We ran rev-vdW-DF2 on the surface reaction SiO(ads) → O(ads) + Si(ads) on Mo(110) (remark: not checked against measurements) and found that its ΔrE for separately adsorbed species is -0.95 eV.

We ran rev-vdW-DF2//r²SCAN+rVV10 on CO on bare alpha-Al2O3(0001) (molecular adsorption, coverage 0.73 nm⁻²) and found that its electronic adsorption energy ΔE_ads, exothermic negative is -0.68 eV.

We ran RPBE on rescaled r²SCAN geometries on a free-standing 0.82 nm diameter [100] nanowire of RuAl [Pm-3m] (12 atoms per repeat, as Al6Ru6) (remark: functionals differ widely on its moments) and found that its DOS at EF is 0.920 states/(eV atom).

We ran LC-ωPBE-D3(BJ)/SMD//B3LYP-D4 on the Si–O bond-breaking reaction of HF with the gallium silicate cluster Si(OH)3-OGa(OH)2(H2O) in water (3 additional explicit water molecules, 1 M etchant, associative mechanism) (remark: this method missed its lab check; the change with temperature is unreliable; the metal has fewer neighbors than in many solids, so may react far more easily than its film; the metal may hold too few waters; forms with a further bridge, which can be much lower, were left out) and found that its lg(k/s⁻¹) per bond from Eyring theory at 80 °C and c(etchant) = 1 mol/L is 4.8.

When a Si atom (bonded to H and 3 N, and to O of the surface) of intact adsorbed SiH(NMe2)3 on amorphous InGaZnO4 with 6.9 OH groups/nm² (coverage 0.86 × 10¹⁴ cm⁻²) is calculated with PBEsol ΔSCF on r²SCAN+rVV10 geometries (remark: not checked against measurements; one small patch, and a learned potential made the glass; the surface is metastable, as it has a lower form; at best metastable, as a reacted form is lower), the core-level Si 2p3/2 binding-energy shift (relative to Si bonded to H and 3 N in gaseous SiH(NMe2)3) is -0.21 eV.

When atomic iodine on the nickel/silicon-terminated (111) face of NiSi precovered with silicon at 2.6 atoms/nm² (supercell area of 1.16 nm²) is calculated with RPBE//rev-vdW-DF2 (remark: the same calculation in rev-vdW-DF2 missed its lab check on clean surfaces), the adsorbate binding energy (negative = attractive) is -2.06 eV and the change in adsorption energy relative to the clean surface (positive = weaker binding) is 0.27 eV.

When o-HfO2 (Pca2₁, polar) (-1% biaxial strain relative to the polar phase's (111) plane, lowest-energy orientation for this phase) is calculated with r²SCAN (remark: not checked against measurements), the computed band gap Eg is 4.99 eV.

When a Zn atom (bonded to 4 O; 2.91 Å from the defect) at interstitial H (charge -1; as H on metal; nearest metals In at 2.1 Å, In at 2.2 Å, In at 2.2 Å, In at 2.9 Å and Zn at 2.9 Å) in amorphous In-Ga-Zn oxide (In:Ga:Zn = 5:1:6) is calculated with LAK on r²SCAN geometries (remark: such values missed their lab check; a learned potential made the glass; usually not the lowest form at this charge), the C_Q (e²qQ/h) of ⁶⁷Zn is 14.0 MHz.